First-principles data

| Formula | Symmetry | Method | Average volume per atom [A^3/atom] |
|---|---|---|---|
| CaWMnP2 | I-4m2, No. 119 | DFT-PBEsol | 16.2 |